HISS predicts that a V_N-Ca_Al pair in wurtzite AlN (P6_3mc) (spin magnetic moments of 0 and 1 μB in charge states 0 and -1, respectively) has a generalised configuration coordinate offset ΔQ between the 0 and -1 charge states of 1.57 amu^½ Å and a maximum ionic displacement between the 0 and -1 charge states of 0.14 angstrom.
r2SCAN predicts that a N_O-Mg_Zn pair in InGaZnO4 (P2/m) (cation-ordered structure, O site coordinated by 2 Ga + 2 Zn, average distance 1.99 Å, total magnetic moment 1 μB for q = +2 and 0 μB for q = +1, metastable configuration for q = +1) (remark: one charge is never the lowest (negative U); the pair isn't bound at some charges) has a generalised configuration coordinate offset ΔQ between the +2 and +1 charge states of 2.84 amu^½ Å and a maximum ionic displacement between the +2 and +1 charge states of 0.20 angstrom.
DD-r2SCAN predicts that Ge on Si's site next to interstitial Cl in diamond cubic Si (Fd-3m) (net spin 0 μB at charge +1 and 1 μB at charge 0) (remark: the pair isn't bound at some charges) has a generalised configuration coordinate offset ΔQ between the +1 and 0 charge states of 1.52 amu^½ Å and a maximum ionic displacement between the +1 and 0 charge states of 0.21 angstrom.
r2SCAN predicts that the Ag_Hf defect in HfZrO4 (Pc) (spin magnetic moments of 0 and 1 μB in charge states -1 and -2, respectively) has a generalised configuration coordinate offset ΔQ between the -1 and -2 charge states of 1.79 amu^½ Å and a maximum ionic displacement between the -1 and -2 charge states of 0.14 angstrom.
DD-r2SCAN predicts that the Ni_Hf defect in hafnon (HfSiO4) (spin magnetic moments of 3 and 2 μB in charge states +1 and 0, respectively) has a generalised configuration coordinate offset ΔQ between the +1 and 0 charge states of 1.89 amu^½ Å and a maximum ionic displacement between the +1 and 0 charge states of 0.12 angstrom.
DD-r2SCAN gives a V_C-Mg_C pair in diamond (C) (total spin moment of 0 μB in the 0 charge state and 1 μB in the -1 charge state, with a metastable structure in the -1 charge state) (remark: may be a broken-symmetry spin state) a generalised configuration coordinate offset ΔQ between the 0 and -1 charge states of 0.49 amu^½ Å and a maximum ionic displacement between the 0 and -1 charge states of 0.06 angstrom.
DD-r2SCAN predicts that a Sc_Ga-Be_Ga pair in wurtzite GaN (spin magnetic moments of 1 and 0 μB in charge states 0 and -1, respectively) has a generalised configuration coordinate offset ΔQ between the 0 and -1 charge states of 2.89 amu^½ Å and a maximum ionic displacement between the 0 and -1 charge states of 0.44 angstrom.